When an intact In–O bond close to the interface between amorphous SiO2 and the amorphous InGaZnO4 beneath it (model 2) (0.2 Å into the amorphous SiO2 from interface 2, total charge 0, reaction: In-O + H2O → In-OH + H-O) is calculated with HISS (remark: one path at one site in one model; the bonds that change differ from those named; the reactants have a lower arrangement; not checked against measurements), the activation energy of the forward reaction is 0.76 eV and the reaction energy is 0.20 eV. When an isolated system of one neutral argon atom and one neutral indium atom (CM-frame energies, classical scattering off the repulsive wall of the lowest electronic state found) is calculated with scalar-relativistic MP2 (remark: not checked against measurements), the σMT(E = 100 eV) is 4.43 Å², the σMT(E = 300 eV) is 2.59 Å², the σMT(E = 1000 eV) is 1.36 Å² and the σMT(E = 3000 eV) is 0.667 Å². We ran r2SCAN+rVV10 on a single Cu adatom on the Mo_0.75Pt_0.25 top layer of Mo(110) (remark: the added element's arrangement is assumed) and found that its nearest-neighbor Pt distance at the lowest-energy site is 2.48 Å, its vertical distance above the outermost atom of the clean surface, at the minimum-energy site is 1.74 Å, its Bader charge at the preferred adsorption site is -0.13 e and its abs(μ_spin) on the adatom (Hirshfeld, lowest site) is 0.00 μ_B. When an isolated system of one neutral technetium atom and one neutral platinum atom (lowest-lying state found, measured from the free-atom dissociation limit) is calculated with scalar-relativistic ωB97M-V (remark: not checked against measurements), the interatomic potential energy U(r) at r = 0.9 Å is 409.6 eV and the interatomic potential energy U(r) at r = 1 Å is 246.7 eV. When the reaction [C2H3O2]* + Mo(C6H6)2 → [C2H3O2]Mo(C6H6)* + C6H6 at a full inhibitor layer of acetic acid (bound by AcOH + OH* → C2H3O2* + H2O; 3.4 per nm²) on non-crystalline SiO2 with 4.1 surface OH groups per square nanometer (in-plane cell area 1.45 nm²) is calculated with rev-vdW-DF2//r2SCAN+rVV10 (remark: not checked against measurements; a structure isn't fully relaxed; from a constrained structure, not a true saddle; one patch of a glass that a learned potential made; the slab has a lower form), the apparent activation energy relative to the separated reactants is 1.34 eV. We ran r²SCAN on an O atom (bonded to 2 Ga and 1 Zn; 2.96 Å from the defect) (the lower in shift of 2 such) at an O vacancy holding one H (charge +1; as H on metal; the missing O was bonded to 1 Ga and 3 Zn; nearest metals Zn at 1.7 Å, Zn at 1.8 Å, Zn at 2.6 Å, Ga at 3.2 Å and Ga at 3.2 Å) in amorphous Ga-Zn oxide (Ga:Zn = 1:1) (remark: not checked against measurements; a learned potential made the glass; includes a lasting rearrangement of the glass; without the cell's charged background, about 0.2 eV higher per unit of positive charge; with the core hole its sign may differ) and found that its O 1s binding energy shift without final-state effects, relative to the O average in the defect-free film is 0.12 eV and its defect-induced initial-state shift in the O 1s binding energy of the same atom is 0.39 eV. When the aqueous cleavage of the Si-N bond of SiF3-N(SiH3)2 (a cluster model of silicon nitride) by acid hydrolysis with H3O⁺ (3 further explicit waters, etchant at 1 mol/L, associative path) is calculated with PBE0-D3(BJ)/SMD//B3LYP-D4 (remark: this method missed its lab check), the ΔG(separated reactants → reactant complex) at 25 °C is 36.7 kJ mol⁻¹, the ΔG‡(TS1) vs. separated reactants (Si–O formation, 25 °C) is 61.1 kJ mol⁻¹, the Gibbs free energy of the first intermediate (adduct) relative to the separated reactants at 25 °C is 56.7 kJ mol⁻¹, the relative Gibbs energy of the adduct INT2 (25 °C, separated reactants as zero) is 60.0 kJ mol⁻¹, the ΔG‡ for H transfer via TS3 measured from the separated reactants at 25 °C is 66.2 kJ mol⁻¹ and the relative free energy ΔG of the adduct INT3 at 25 °C with the separated reactants as reference is 33.1 kJ mol⁻¹. When an In atom (bonded to 5 O and 1 H; to 5 O without the defect; 2.01 Å from the defect) at an O vacancy holding one H (charge -1; as H on metal; the missing O was bonded to 3 In and 1 Ga; nearest metals In at 2.0 Å, Ga at 2.1 Å, In at 2.5 Å, In at 3.3 Å and In at 3.6 Å) in amorphous indium-gallium oxide (3:1 In:Ga) is calculated with r²SCAN (remark: such values missed their lab check, which had only other elements; a learned potential made the glass; it may ionize in a larger cell; metals trap two of the electrons, and in HSE06 such forms are almost never as stable as charge +1; includes a lasting rearrangement of the glass), the ¹¹⁵In NQCC (C_Q) is -209 MHz and the EFG asymmetry parameter η is 0.67. We ran binary-encounter-Bethe (BEB) theory on Hartree-Fock orbitals with an ωB97M-V threshold on gaseous CuCl2 (name: copper dichloride) (remark: not checked against measurements; Hartree-Fock's electronic state may differ from DFT's) and found that its electron-impact total ionization cross section (TICS) at 12 eV is 0.175 Å², its electron-impact total ionization cross section (TICS) at 15 eV is 1.30 Å², its electron-impact total ionization cross section (TICS) at 20 eV is 3.50 Å², its electron-impact total ionization cross section (TICS) at 30 eV is 6.30 Å², its electron-impact total ionization cross section (TICS) at 50 eV is 8.61 Å² and its electron-impact total ionization cross section (TICS) at 70 eV is 9.09 Å². When an O atom (bonded to 3 In and 1 Zn; 3.30 Å from the defect) at interstitial H (charge -1; as a hydroxyl; nearest metals Zn at 2.3 Å, In at 2.5 Å, In at 2.6 Å, In at 2.7 Å and In at 2.9 Å) in a-InGaZnO4 model prepared by cooling at 270 K/ps is calculated with HSE06 on r2SCAN geometries (remark: such values missed their lab check; a learned potential made the glass; metals trap two of the electrons, and in HSE06 such forms are almost never as stable as charge +1), the ¹⁷O quadrupolar coupling constant C_Q is -2.82 MHz. We ran r2SCAN-D4/SMD//B3LYP-D4 with 12 explicit outer waters on the aqueous half-reaction [MoO4]²⁻ + 2 H2O + H⁺ + e⁻ ⇌ [MoO(OH)5]²⁻ (remark: the method's mean absolute error on like measurements is 0.30 V) and found that its standard reduction potential vs. SHE is -0.97 V. When interstitial F in bixbyite In2O3 (Ia-3) (in its lowest form at each charge) is calculated with HSE06 (remark: the supercell may bias an open shell's anisotropy; not checked against measurements), the minimum principal component of the elastic dipole tensor for q = 0 (positive = expansive) is 4.8 eV, the P2 (q = 0), elastic dipole tensor eigenvalue with P1 ≤ P2 ≤ P3 (positive for expansion) is 9.3 eV and the largest principal value of the elastic dipole tensor in charge state 0 (positive for lattice expansion) is 12.6 eV.